Calculated properties

Calculations on a Mo interstitial defect (Mo_i) in monoclinic ZrO2 with r2SCAN with HSE06 band edges (remark: a lower state may be missing; a further charge may be stable) yield a highest stable charge state of 6 e and a lowest thermodynamically stable charge state of 0.00 e.
Calculations on a Ta interstitial defect (Ta_i) in 4H-SiC (#186) with r2SCAN with HSE06 band edges (remark: a lower state may be missing; a charge may not be stable) yield a highest stable charge state of 5 e.
With DD-RSH-CAM, we obtain for an O interstitial defect (O_i) in GaN (remark: a lower state may be missing; this method missed its lab check) a highest stable charge state of 1 e and a lowest thermodynamically stable charge state of -2 e.
With r2SCAN with HSE06 band edges, we obtain for Br substituting for O (BrO) in triclinic ordered Hf0.5Zr0.5O2 (#2) (ordered alloy, 2i site coordinated by 1 Hf, 2 Zr and 1 O, mean distance 2.20 Å) (remark: a further charge may be stable; this method missed its lab check) a highest stable charge state of 1 e and a lowest thermodynamically stable charge state of 0.00 e.
Calculations on a F interstitial defect (F_i) in InAs with DD-RSH-CAM (remark: a lower state may be missing; a charge may not be stable; a further charge may be stable; this method missed its lab check) yield a highest stable charge state of 1 e and a lowest thermodynamically stable charge state of -1 e.
Calculations on Pd substituting for Ge (PdGe) in zinc-blende Ge0.5Si0.5 with DD-RSH-CAM (remark: a further charge may be stable) yield a highest stable charge state of 0.00 e.
Calculations on Cd substituting for Al (CdAl) in CuAu-ordered Ga0.5Al0.5As (#115) (alloy with ordered site occupancies) with r2SCAN with HSE06 band edges (remark: this method missed its lab check) yield a highest stable charge state of 0.00 e and a lowest thermodynamically stable charge state of -1 e.
With DD-RSH-CAM, we obtain for a Ti interstitial defect (Ti_i) in hexagonal BN (remark: a lower state may be missing; this method missed its lab check) a highest stable charge state of 2 e and a lowest thermodynamically stable charge state of -1 e.
With DD-RSH-CAM, we obtain for interstitial Ag in 2H-MoS2 (P63/mmc) (remark: a lower state may be missing; a further charge may be stable; this method missed its lab check) a highest stable charge state of 1 e and a lowest thermodynamically stable charge state of 0.00 e.
Calculations on a Pd interstitial defect (Pd_i) in beta-Si3N4 with r2SCAN with HSE06 band edges (remark: a lower state may be missing; a further charge may be stable) yield a highest stable charge state of 2 e and a lowest thermodynamically stable charge state of -2 e.
Calculations on As substituting for Ti (AsTi) in tetragonal BaTiO3 (#99) with r2SCAN with HSE06 band edges (remark: the perfect host is probably unstable at 0 K; this method missed its lab check) yield a highest stable charge state of 1 e and a lowest thermodynamically stable charge state of -1 e.